Computed values

Task: estimate the r2SCAN+rVV10 result for cubic AuIn2 (Fm-3m).
Answer: incompressibility 76 GPa

Q: What does r2SCAN meta-GGA give for Sc5Re2C7 (Cmmm)?
A: The incompressibility is 190 GPa.

Q: What does r2SCAN meta-GGA give for tetragonal Co3CuAl4 (P4/mmm)?
A: The incompressibility is 165 GPa.

Q: What does r2SCAN meta-GGA give for monoclinic HfZr4C4 (C2/m)?
A: The incompressibility is 187 GPa.

Q: What does r2SCAN meta-GGA give for tetragonal Zr4NiP (P4/mcc)?
A: The incompressibility is 131 GPa.

Task: estimate the r2SCAN meta-GGA result for G-phase Hf6Co7Al16.
Answer: incompressibility 144 GPa

Q: What does r2SCAN meta-GGA give for tetragonal TiGe2O6 (P42/mnm)?
A: The incompressibility is 245 GPa.

Q: What does r2SCAN meta-GGA give for monoclinic HfNb3C4 (C2/m)?
A: The incompressibility is 295 GPa.

Q: What does r2SCAN meta-GGA give for TaCo2Al5 (I4/mmm)?
A: The incompressibility is 162 GPa.

Task: estimate the r2SCAN+rVV10 result for rhombohedral AgTaWO6 (R3).
Answer: incompressibility 144 GPa

Q: What does r2SCAN meta-GGA give for tetragonal CuGeAs2 (I-42d)?
A: The incompressibility is 76 GPa.

Task: estimate the r2SCAN meta-GGA result for monoclinic Ni3Zn22 (C2/m).
Answer: incompressibility 109 GPa

Task: estimate the r2SCAN meta-GGA result for MgAuGa (P-62m).
Answer: incompressibility 87 GPa

Q: What does r2SCAN+U give for NiZr(BO3)2 (R-3)?
A: The incompressibility is 171 GPa.

Task: estimate the r2SCAN meta-GGA result for MgRhO3 (P21/m).
Answer: incompressibility 187 GPa

Task: estimate the r2SCAN meta-GGA result for monoclinic Cu5Ge2Se7 (C2).
Answer: incompressibility 70 GPa